Relaxed structures from a DFT study of Al on Hf's site next to interstitial Cu in HfO2 (P21/c)

They can include metastable forms, forms that only their symmetry keeps from distorting, and reference structures, such as a clean host or a free molecule. Many lattices were held, and may come from another functional. Learned potentials proposed many of the starting structures, and made any amorphous part.

A supercell with the defect (1 Al, 1 Cu, 47 Hf and 96 O atoms, charge +1, net moment 1 μB), relaxed in HSE06:
145
Lattice="-4.2489 10.3633 -5.2169 4.2489 10.3633 5.2169 11.0918 -5.1816 -5.2374" pbc="T T T"
Hf 7.736 5.403 -8.943
O 6.174 6.525 -7.953
O 6.643 3.85 -7.739
O 6.651 9.041 -7.722
O 8.477 6.046 -7.051
O 8.451 0.855 -7.027
O 3.371 6.057 -7.027
O 8.476 11.265 -7.045
Hf 5.083 4.973 -6.757
Hf 5.137 10.127 -6.739
Hf 7.266 2.383 -6.358
Hf 7.314 7.546 -6.319
Hf 2.195 7.562 -6.298
O 9.011 3.429 -6.178
O 9.024 -1.698 -6.02
O 3.929 3.453 -6.022
O -1.198 8.614 -6.037
O 9.022 8.642 -6.033
O 3.911 8.669 -6.021
O 10.855 -3.907 -5.355
O 10.788 1.316 -5.364
O 5.788 1.241 -5.315
O 0.631 6.43 -5.337
O 5.761 6.424 -5.337
O 10.861 6.417 -5.346
O 0.565 11.592 -5.302
O 5.729 11.611 -5.33
O 10.851 11.619 -5.346
O 6.241 3.904 -5.111
O 1.105 9.1 -5.111
O 6.234 9.095 -5.116
Al 9.776 2.752 -4.702
O 8.161 1.751 -4.421
O 2.945 6.897 -4.429
O 8.086 6.854 -4.448
O -2.212 12.121 -4.403
O 2.907 12.078 -4.437
O 8.041 12.094 -4.424
Hf 9.776 -2.363 -4.153
Hf 9.782 7.988 -4.155
Hf 9.76 13.177 -4.161
Hf 4.648 2.806 -4.136
Hf -0.471 7.99 -4.138
Hf 4.66 7.982 -4.141
Hf 4.653 13.138 -4.123
Hf -0.517 13.197 -4.096
Hf 6.858 0.167 -3.722
Hf 11.942 0.29 -3.696
Hf 11.959 5.346 -3.696
Hf 1.749 5.395 -3.705
Hf 6.923 5.373 -3.719
Hf 1.752 10.564 -3.672
Hf 6.887 10.582 -3.702
Hf 11.984 10.576 -3.708
Hf 6.877 15.768 -3.689
O 8.732 4.174 -3.499
O -1.609 9.54 -3.46
O 8.59 -0.858 -3.41
O 3.479 4.311 -3.421
O 3.478 9.484 -3.412
O 8.593 9.481 -3.423
O 3.476 14.659 -3.446
O 8.585 14.679 -3.416
O 5.312 1.323 -2.701
O 10.411 1.412 -2.713
O 0.197 6.524 -2.726
O 5.348 6.491 -2.747
O 10.419 6.528 -2.732
O 0.188 11.711 -2.708
O 5.311 11.696 -2.729
O 10.407 11.7 -2.733
O 5.311 16.889 -2.728
Cu 8.394 2.508 -2.643
O 5.808 -1.315 -2.513
O 5.787 3.83 -2.496
O 0.669 3.855 -2.497
O 0.674 9.042 -2.485
O 5.786 9.012 -2.507
O 10.902 9.031 -2.511
O 0.651 14.221 -2.492
O 5.779 14.205 -2.487
O 11.05 4.002 -2.33
O 7.661 6.008 -1.861
O 2.497 0.867 -1.805
O 7.64 0.932 -1.836
O 2.506 6.062 -1.826
O 12.776 6.105 -1.849
O 2.511 11.237 -1.819
O 7.619 11.225 -1.812
O 2.502 16.412 -1.82
Hf 4.194 -0.238 -1.533
Hf -0.9 4.975 -1.53
Hf 4.207 4.981 -1.546
Hf 9.437 5.002 -1.531
Hf 4.228 10.139 -1.531
Hf 9.334 10.135 -1.545
Hf -0.894 10.173 -1.543
Hf -0.912 15.34 -1.526
Hf 4.221 15.323 -1.532
Hf 1.326 2.39 -1.091
Hf 11.554 2.414 -1.106
Hf 6.462 7.526 -1.11
Hf 1.335 7.566 -1.091
Hf 11.588 7.561 -1.104
Hf 1.33 12.733 -1.072
Hf 6.446 12.737 -1.081
Hf 1.316 17.918 -1.086
Hf 6.27 2.376 -1.002
O 8.167 3.393 -0.92
O 3.059 3.46 -0.804
O 13.295 3.473 -0.804
O 8.171 8.62 -0.824
O 3.032 8.66 -0.8
O 3.045 13.826 -0.809
O 4.886 6.428 -0.132
O 10.021 6.442 -0.122
O 4.887 11.61 -0.119
O 5.34 3.913 0.122
O 10.405 3.922 0.149
O 0.233 3.978 0.112
O 0.139 9.043 0.148
O 5.361 9.091 0.097
O 10.465 9.101 0.101
O 0.237 14.286 0.118
O 5.353 14.28 0.111
O 0.253 19.478 0.11
O 2.07 6.896 0.771
O 7.198 6.877 0.77
O 12.309 6.908 0.791
O 2.067 12.069 0.794
O 7.199 12.073 0.798
O 2.063 17.27 0.808
Hf 3.791 7.991 1.074
Hf 8.897 7.978 1.068
Hf 3.771 13.159 1.079
Hf 6.007 5.399 1.533
Hf 6.004 10.572 1.517
O 2.577 4.339 1.816
O 2.618 9.486 1.802
O 7.731 9.481 1.798
O 2.609 14.676 1.809
O 4.441 6.523 2.49
O 4.458 11.702 2.486
O 4.927 9.03 2.711
Hf 3.359 10.158 3.681
